Relaxed structures from a DFT study of Zn on Ga's site at the Ga core of the 30° Shockley partial in GaSb (F-43m)

They can include metastable forms and reference structures, such as a clean host or a free molecule. Learned potentials proposed many of the starting structures, and made any amorphous part.

The defect in the dipole's cell (Ga287Sb288Zn, charge +1), relaxed in r2SCAN:
576
Lattice="23.1983 -21.2788 1.0439 21.9976 21.2788 -0.9209 0 0 17.3492" pbc="T T T"
Sb 13.514 10.175 -0.383
Ga 31.074 11.065 -0.307
Sb 18.603 6.637 -0.192
Sb 26.13 6.625 -0.153
Ga 21.112 7.513 -0.156
Ga 28.622 7.511 -0.214
Sb 21.083 10.168 -0.176
Sb 28.589 10.161 -0.224
Ga 16.039 11.048 -0.249
Ga 23.588 11.049 -0.17
Sb 16.065 13.713 -0.225
Ga 26.088 14.59 -0.167
Sb 23.71 3.086 -0.064
Ga 18.671 3.985 -0.118
Ga 26.201 3.973 -0.09
Sb 23.588 13.705 -0.138
Ga 18.587 14.595 -0.149
Sb 26.115 17.245 -0.093
Sb 18.65 17.255 -0.065
Ga 21.174 18.155 -0.036
Sb 21.35 -0.447 0.088
Ga 23.842 0.434 0.077
Ga 16.461 0.45 0.065
Ga 21.501 -3.098 0.202
Sb 14.017 -0.481 0.151
Ga 14.035 -3.143 0.304
Ga 29.074 -3.098 0.284
Sb 31.692 -7.511 0.442
Sb 34.235 -3.885 0.447
Ga 11.607 -6.823 0.497
Ga 34.208 -6.573 0.544
Sb 11.625 -4.211 0.504
Sb 9.077 -7.581 0.64
Ga 6.603 -3.129 0.766
Ga 36.805 -3.099 0.875
Sb 6.644 -0.452 0.926
Ga 4.207 0.481 1.035
Sb 37.074 -0.458 1.198
Sb 44.581 -0.457 1.174
Ga 42.103 0.449 1.236
Sb 4.563 3.121 1.295
Ga 7.12 3.986 1.37
Sb 7.178 6.646 1.477
Ga 37.348 4.111 1.566
Sb 37.375 6.736 1.63
Zn 34.874 0.711 1.74
Ga 9.714 7.492 1.694
Sb 12.359 3.043 1.832
Sb 34.88 3.266 1.786
Ga 32.367 7.559 1.81
Sb 32.344 10.201 1.834
Ga 12.252 11.086 1.759
Sb 14.81 6.633 1.867
Sb 29.888 6.644 1.947
Sb 17.308 10.174 1.935
Sb 10.363 -0.673 1.999
Ga 14.865 3.974 1.953
Ga 29.939 3.992 1.996
Sb 22.372 6.626 2.022
Ga 17.327 7.515 1.961
Ga 24.872 7.507 2.013
Sb 24.838 10.16 1.995
Ga 27.336 11.04 1.953
Ga 19.823 11.052 1.989
Sb 19.836 13.71 2.022
Sb 27.328 13.69 1.981
Ga 22.347 14.596 2.041
Sb 19.942 3.092 2.075
Sb 27.464 3.087 2.083
Ga 22.443 3.973 2.089
Sb 22.397 17.253 2.124
Ga 24.904 18.152 2.103
Sb 25.152 -0.451 2.238
Ga 27.65 0.435 2.205
Ga 22.769 -17.263 2.334
Sb 17.611 -0.448 2.294
Sb 32.647 -0.437 2.258
Ga 12.733 0.437 2.263
Ga 20.098 0.444 2.253
Sb 20.263 -18.163 2.359
Sb 22.833 -14.608 2.419
Ga 25.345 -13.724 2.435
Ga 22.837 -6.634 2.443
Sb 22.778 -3.981 2.379
Ga 17.755 -3.1 2.398
Ga 25.281 -3.103 2.388
Ga 17.87 -13.681 2.474
Sb 25.368 -11.067 2.471
Sb 17.862 -11.037 2.51
Ga 20.361 -10.162 2.467
Ga 27.884 -10.191 2.522
Sb 20.335 -7.512 2.455
Sb 27.877 -7.531 2.5
Ga 15.314 -6.657 2.532
Sb 15.273 -4.004 2.481
Sb 30.361 -3.99 2.492
Ga 30.393 -6.65 2.584
Ga 10.333 -3.261 2.61
Ga 32.87 -3.071 2.55
Sb 32.938 -11.106 2.691
Ga 12.849 -10.214 2.653
Sb 12.834 -7.574 2.689
Sb 35.469 -7.512 2.749
Ga 7.821 -6.711 2.822
Sb 7.837 -4.069 2.88
Ga 38.002 -6.67 2.979
Ga 8.106 0.452 2.985
Sb 38.053 -4.007 3.055
Ga 40.593 -3.126 3.152
Sb 3.045 -0.459 3.209
Ga 0.574 0.457 3.27
Sb 40.811 -0.459 3.379
Ga 38.346 0.48 3.372
Sb 8.43 3.066 3.525
Sb 38.532 3.137 3.694
Ga 36.121 7.564 3.828
Ga 10.997 3.879 3.924
Ga 33.601 4.115 3.941
Sb 10.993 6.569 3.896
Sb 33.611 6.74 3.983
Ga 13.513 7.494 4.01
Sb 13.514 10.173 3.956
Ga 31.089 11.062 4.019
Sb 18.597 6.629 4.146
Ga 28.629 7.522 4.12
Sb 28.595 10.172 4.111
Ga 16.036 11.054 4.091
Sb 16.056 13.721 4.118
Sb 16.151 3.09 4.166
Sb 31.178 3.12 4.182
Ga 18.666 3.974 4.223
Ga 26.202 3.975 4.242
Sb 26.137 6.628 4.179
Ga 21.108 7.509 4.182
Sb 21.084 10.166 4.16
Ga 23.59 11.05 4.167
Sb 23.6 13.707 4.197
Ga 18.578 14.597 4.191
Ga 26.104 14.595 4.167
Sb 26.153 17.254 4.24
Ga 31.324 0.471 4.348
Sb 23.713 3.087 4.268
Sb 18.632 17.257 4.276
Ga 21.153 18.153 4.303
Sb 28.86 -0.459 4.429
Sb 21.396 -0.45 4.407
Ga 16.294 0.446 4.432
Ga 23.881 0.437 4.389
Sb 23.997 -18.16 4.496
Ga 19.036 -17.258 4.548
Ga 26.52 -17.262 4.516
Ga 21.512 -3.101 4.536
Sb 13.792 -0.475 4.544
Sb 19.085 -14.601 4.629
Sb 26.593 -14.606 4.608
Ga 21.588 -13.716 4.596
Sb 21.602 -11.06 4.633
Ga 24.109 -10.179 4.636
Sb 24.092 -7.523 4.622
Ga 19.077 -6.641 4.625
Sb 19.02 -3.989 4.564
Sb 26.552 -3.992 4.581
Ga 14.009 -3.124 4.644
Ga 29.065 -3.111 4.625
Ga 29.117 -13.731 4.679
Sb 29.152 -11.068 4.706
Ga 16.606 -10.177 4.692
Sb 16.582 -7.529 4.686
Ga 26.604 -6.649 4.654
Sb 14.118 -11.082 4.787
Ga 31.677 -10.194 4.833
Sb 31.687 -7.518 4.781
Ga 11.545 -6.647 4.842
Sb 34.217 -3.915 4.79
Ga 34.209 -6.6 4.887
Sb 11.522 -3.978 4.856
Sb 9.07 -7.571 4.973
Ga 6.665 -3.143 5.096
Ga 36.77 -3.119 5.22
Sb 6.912 -0.477 5.202
Ga 4.412 0.453 5.325
Sb 44.486 -0.456 5.526
Sb 37.091 -0.455 5.555
Ga 42.005 0.457 5.595
Sb 4.593 3.11 5.622
Ga 7.136 3.978 5.688
Sb 7.189 6.641 5.802
Ga 37.372 4.081 5.913
Sb 37.364 6.716 5.983
Ga 9.722 7.492 6.026
Ga 34.831 0.716 6.068
Sb 34.855 3.308 6.134
Ga 12.253 11.084 6.099
Sb 12.322 3.024 6.188
Sb 14.798 6.616 6.21
Ga 32.354 7.573 6.173
Sb 32.34 10.21 6.177
Ga 14.847 3.95 6.298
Ga 29.918 4.003 6.344
Sb 29.876 6.652 6.288
Ga 17.319 7.503 6.298
Ga 24.875 7.505 6.346
Sb 17.306 10.165 6.268
Sb 24.838 10.157 6.331
Ga 19.822 11.046 6.324
Ga 27.335 11.035 6.291
Sb 27.323 13.684 6.324
Sb 19.949 3.091 6.41
Sb 27.447 3.088 6.423
Ga 22.448 3.972 6.425
Sb 22.375 6.625 6.356
Sb 19.84 13.706 6.351
Ga 22.351 14.595 6.371
Sb 22.406 17.253 6.446
Ga 24.913 18.158 6.424
Ga 20.126 0.443 6.548
Sb 17.646 -0.453 6.564
Sb 25.101 -0.459 6.59
Sb 32.576 -0.461 6.582
Ga 27.579 0.435 6.567
Sb 20.244 -18.16 6.705
Ga 22.756 -17.261 6.675
Sb 22.768 -3.988 6.721
Ga 17.758 -3.105 6.722
Ga 25.269 -3.11 6.728
Sb 22.825 -14.606 6.759
Ga 17.862 -13.695 6.817
Ga 25.337 -13.718 6.775
Sb 25.366 -11.062 6.809
Ga 20.354 -10.171 6.808
Sb 20.327 -7.519 6.799
Sb 27.878 -7.528 6.84
Ga 22.829 -6.641 6.785
Sb 15.276 -4.009 6.8
Sb 30.358 -3.985 6.838
Ga 12.57 0.421 6.763
Sb 17.855 -11.048 6.854
Ga 27.883 -10.188 6.863
Ga 15.32 -6.661 6.856
Ga 30.397 -6.65 6.925
Ga 32.888 -3.111 6.915
Sb 32.94 -11.108 7.028
Ga 12.848 -10.218 6.955
Sb 12.837 -7.579 6.953
Sb 35.468 -7.515 7.095
Ga 10.305 -3.258 7.134
Ga 7.816 -6.722 7.166
Ga 37.994 -6.652 7.322
Sb 7.816 -4.084 7.252
Sb 38.031 -3.98 7.416
Ga 40.578 -3.119 7.495
Sb 3.093 -0.451 7.462
Ga 0.615 0.457 7.536
Ga 7.939 0.479 7.488
Sb 10.291 -0.666 7.747
Sb 40.728 -0.45 7.748
Ga 38.237 0.495 7.869
Sb 8.394 3.089 7.88
Sb 38.512 3.147 8.076
Sb 10.984 6.577 8.238
Ga 36.108 7.58 8.179
Ga 10.977 3.892 8.273
Sb 33.61 6.715 8.324
Ga 13.509 7.495 8.348
Sb 13.515 10.173 8.294
Ga 33.594 4.075 8.368
Ga 16.039 11.051 8.422
Ga 31.073 11.066 8.356
Sb 16.065 13.719 8.444
Sb 16.172 3.086 8.502
Sb 31.152 3.128 8.521
Sb 18.606 6.634 8.481
Sb 26.127 6.625 8.52
Ga 21.115 7.511 8.517
Ga 28.618 7.513 8.467
Sb 21.084 10.166 8.496
Sb 28.588 10.162 8.451
Ga 23.59 11.047 8.503
Sb 23.59 13.703 8.534
Ga 18.589 14.595 8.52
Ga 26.089 14.589 8.504
Sb 23.707 3.084 8.61
Ga 18.674 3.982 8.556
Ga 26.197 3.973 8.589
Sb 26.117 17.244 8.578
Sb 18.651 17.255 8.598
Ga 21.174 18.156 8.629
Sb 28.844 -0.461 8.746
Ga 16.464 0.45 8.739
Ga 23.835 0.433 8.743
Ga 31.299 0.488 8.71
Sb 24.007 -18.161 8.821
Ga 26.529 -17.264 8.839
Sb 14.02 -0.481 8.825
Sb 21.345 -0.449 8.758
Ga 19.024 -17.26 8.897
Sb 26.598 -14.608 8.935
Ga 21.582 -13.719 8.938
Sb 19.005 -3.985 8.904
Sb 26.544 -3.994 8.918
Ga 21.499 -3.101 8.876
Sb 19.078 -14.604 8.974
Ga 29.125 -13.741 9.009
Sb 21.601 -11.064 8.972
Sb 29.154 -11.075 9.042
Ga 16.594 -10.176 9.032
Ga 24.107 -10.182 8.976
Sb 16.567 -7.526 9.027
Sb 24.091 -7.527 8.96
Ga 26.601 -6.651 8.992
Ga 19.063 -6.638 8.965
Ga 14.037 -3.143 8.978
Ga 29.053 -3.111 8.97
Sb 14.094 -11.053 9.127
Sb 31.686 -7.518 9.124
Ga 31.678 -10.195 9.17
Ga 11.607 -6.824 9.17
Ga 34.206 -6.593 9.23
Sb 11.626 -4.211 9.179
Sb 34.229 -3.907 9.156
Sb 9.077 -7.581 9.308
Ga 6.605 -3.129 9.437
Ga 36.775 -3.037 9.59
Sb 6.647 -0.452 9.594
Ga 4.213 0.482 9.699
Sb 44.573 -0.454 9.823
Ga 42.093 0.453 9.883
Sb 36.905 -0.382 10.025
Sb 4.566 3.121 9.967
Ga 7.122 3.986 10.043
Sb 7.179 6.647 10.152
Ga 37.312 4.071 10.287
Sb 37.355 6.706 10.324
Ga 9.716 7.493 10.37
Ga 12.255 11.085 10.436
Sb 12.36 3.043 10.506
Sb 34.829 3.234 10.518
Sb 14.811 6.632 10.542
Ga 32.345 7.592 10.496
Sb 32.335 10.224 10.507
Ga 14.867 3.973 10.628
Sb 29.879 6.646 10.629
Ga 17.329 7.513 10.632
Sb 17.311 10.172 10.603
Ga 27.336 11.041 10.629
Sb 10.364 -0.673 10.674
Ga 29.932 3.993 10.719
Sb 22.373 6.626 10.697
Ga 24.873 7.507 10.69
Sb 24.839 10.16 10.67
Ga 19.825 11.051 10.661
Sb 19.839 13.709 10.691
Sb 27.327 13.692 10.656
Ga 22.349 14.596 10.712
Sb 19.944 3.091 10.751
Sb 27.454 3.09 10.766
Ga 22.444 3.972 10.767
Sb 22.4 17.253 10.79
Ga 24.906 18.152 10.772
Sb 25.113 -0.457 10.919
Sb 32.506 -0.442 10.884
Ga 12.734 0.436 10.937
Ga 20.103 0.444 10.929
Ga 27.593 0.438 10.902
Sb 20.261 -18.164 11.037
Ga 22.767 -17.264 11.005
Sb 17.614 -0.448 10.969
Sb 22.832 -14.609 11.093
Ga 25.344 -13.726 11.109
Sb 25.367 -11.068 11.146
Ga 20.352 -10.172 11.143
Sb 20.328 -7.52 11.13
Ga 22.829 -6.641 11.12
Sb 22.768 -3.987 11.055
Ga 17.756 -3.1 11.073
Ga 25.269 -3.109 11.068
Ga 17.851 -13.698 11.159
Sb 17.853 -11.051 11.188
Ga 27.882 -10.192 11.198
Sb 27.873 -7.533 11.177
Ga 15.314 -6.655 11.207
Sb 15.274 -4.003 11.156
Sb 30.345 -3.99 11.177
Ga 32.851 -3.068 11.239
Ga 12.847 -10.211 11.332
Ga 30.388 -6.651 11.264
Ga 10.333 -3.261 11.284
Ga 34.801 0.717 11.345
Sb 32.94 -11.106 11.367
Sb 12.833 -7.571 11.363
Sb 35.477 -7.514 11.429
Ga 7.821 -6.71 11.493
Ga 38.008 -6.66 11.647
Sb 7.837 -4.068 11.553
Sb 38.067 -3.996 11.725
Ga 8.103 0.451 11.659
Ga 40.614 -3.126 11.822
Sb 3.051 -0.459 11.869
Ga 0.582 0.459 11.921
Sb 40.882 -0.469 12.04
Ga 38.419 0.407 12.11
Sb 8.43 3.065 12.199
Sb 38.541 3.093 12.386
Ga 36.11 7.572 12.514
Ga 10.997 3.879 12.598
Sb 10.994 6.569 12.571
Sb 13.516 10.172 12.632
Ga 33.624 4.184 12.68
Sb 33.589 6.79 12.66
Ga 13.514 7.493 12.685
Ga 31.082 11.075 12.697
Sb 16.152 3.09 12.841
Sb 18.598 6.63 12.821
Ga 28.626 7.524 12.804
Sb 21.083 10.167 12.835
Sb 28.593 10.174 12.789
Ga 16.04 11.049 12.76
Ga 23.59 11.051 12.842
Sb 16.064 13.713 12.781
Ga 26.102 14.597 12.842
Sb 23.713 3.088 12.949
Sb 31.211 3.097 12.859
Ga 18.666 3.974 12.898
Ga 26.202 3.975 12.929
Sb 26.136 6.629 12.858
Ga 21.109 7.51 12.857
Sb 23.598 13.709 12.871
Ga 18.585 14.59 12.863
Sb 18.646 17.248 12.945
Sb 26.149 17.256 12.914
Ga 21.163 18.15 12.973
Sb 28.813 -0.455 13.107
Sb 21.393 -0.449 13.09
Ga 16.296 0.446 13.107
Ga 23.876 0.438 13.081
Ga 31.282 0.419 13.066
Sb 24.001 -18.159 13.165
Ga 19.024 -17.262 13.224
Ga 26.522 -17.26 13.187
Sb 19.019 -3.988 13.24
Ga 21.511 -3.1 13.214
Sb 13.794 -0.474 13.219
Sb 19.086 -14.606 13.305
Sb 26.596 -14.605 13.281
Ga 21.586 -13.719 13.271
Sb 21.6 -11.062 13.308
Ga 24.107 -10.181 13.311
Sb 24.088 -7.526 13.297
Ga 26.598 -6.652 13.33
Ga 19.077 -6.64 13.301
Sb 26.543 -3.996 13.258
Ga 14.01 -3.122 13.318
Ga 29.048 -3.102 13.309
Ga 29.12 -13.728 13.353
Sb 29.156 -11.064 13.38
Ga 16.606 -10.173 13.368
Sb 16.583 -7.525 13.361
Sb 14.119 -11.076 13.463
Ga 31.681 -10.186 13.507
Sb 31.697 -7.508 13.456
Ga 11.544 -6.643 13.517
Sb 11.521 -3.975 13.531
Sb 34.247 -3.885 13.463
Sb 9.066 -7.56 13.649
Ga 34.216 -6.573 13.555
Ga 6.662 -3.144 13.771
Ga 36.821 -3.084 13.896
Sb 6.906 -0.477 13.877
Ga 34.906 0.711 13.872
Ga 4.404 0.453 13.999
Sb 44.536 -0.461 14.189
Ga 42.077 0.458 14.248
Sb 37.205 -0.46 14.297
Sb 4.591 3.11 14.296
Ga 7.134 3.978 14.362
Sb 7.189 6.642 14.476
Ga 37.351 4.073 14.573
Sb 37.37 6.709 14.653
Ga 9.722 7.493 14.699
Sb 34.881 3.216 14.762
Ga 12.253 11.091 14.771
Sb 12.32 3.024 14.863
Sb 14.798 6.616 14.885
Ga 32.342 7.603 14.85
Sb 17.306 10.166 14.942
Sb 32.334 10.233 14.855
Ga 14.846 3.95 14.973
Ga 29.944 3.985 15.008
Sb 22.375 6.627 15.033
Sb 29.881 6.642 14.964
Ga 17.319 7.505 14.973
Ga 24.874 7.507 15.024
Sb 24.837 10.159 15.008
Ga 19.822 11.047 15
Ga 27.334 11.038 14.968
Sb 19.84 13.706 15.03
Sb 27.321 13.687 15.001
Ga 22.35 14.596 15.048
Sb 19.948 3.093 15.087
Sb 27.463 3.089 15.103
Ga 22.447 3.974 15.103
Sb 22.404 17.254 15.125
Ga 24.912 18.158 15.102
Sb 17.646 -0.452 15.242
Sb 32.77 -0.368 15.158
Ga 20.125 0.445 15.23
Ga 22.763 -17.258 15.346
Sb 25.111 -0.455 15.281
Ga 27.592 0.437 15.268
Sb 20.258 -18.158 15.372
Sb 22.833 -14.603 15.431
Ga 25.342 -13.713 15.448
Sb 22.77 -3.985 15.397
Ga 17.758 -3.103 15.398
Ga 25.271 -3.107 15.407
Ga 12.568 0.421 15.438
Ga 17.861 -13.693 15.488
Sb 25.371 -11.057 15.483
Sb 17.858 -11.046 15.527
Ga 20.356 -10.168 15.483
Ga 27.888 -10.179 15.537
Sb 20.329 -7.517 15.474
Sb 27.888 -7.517 15.512
Ga 15.321 -6.657 15.531
Ga 22.83 -6.639 15.461
Sb 15.277 -4.005 15.475
Sb 30.383 -3.96 15.502
Ga 32.896 -3.014 15.548
Ga 12.847 -10.209 15.628
Sb 12.837 -7.572 15.627
Ga 30.407 -6.627 15.594
Sb 32.942 -11.106 15.701
Sb 35.471 -7.508 15.763
Ga 7.815 -6.721 15.845
Ga 10.303 -3.257 15.81
Sb 7.813 -4.083 15.93
Ga 38.008 -6.675 15.988
Sb 38.066 -4.017 16.066
Sb 3.094 -0.45 16.146
Ga 40.603 -3.125 16.166
Ga 0.617 0.458 16.224
Ga 7.932 0.478 16.165
Sb 10.286 -0.666 16.422
Sb 40.852 -0.464 16.404
Ga 38.405 0.481 16.484
Sb 8.39 3.088 16.555
Sb 38.537 3.142 16.722
Ga 36.112 7.59 16.835
Ga 10.974 3.891 16.947
Sb 10.982 6.577 16.912
Ga 33.641 4.07 16.971
Sb 33.622 6.71 16.967
Ga 13.507 7.497 17.022
Sb 16.17 3.087 17.177
Sb 31.2 3.112 17.183
Ga 31.452 0.463 17.348
Sb 28.946 -0.445 17.407
Sb 24.007 -18.159 17.497
Ga 26.529 -17.263 17.515
Ga 19.034 -17.254 17.563
Sb 19.09 -14.598 17.642
Sb 26.599 -14.607 17.61
Ga 21.591 -13.714 17.609
Sb 21.608 -11.058 17.645
Ga 24.113 -10.176 17.649
Sb 24.1 -7.52 17.633
Ga 19.065 -6.635 17.64
Sb 19.007 -3.982 17.579
Sb 26.562 -3.984 17.59
Ga 29.126 -13.739 17.683
Sb 29.156 -11.071 17.715
Ga 16.597 -10.171 17.704
Sb 16.569 -7.522 17.7
Ga 26.611 -6.642 17.664
Sb 14.098 -11.045 17.796
Ga 31.68 -10.19 17.841
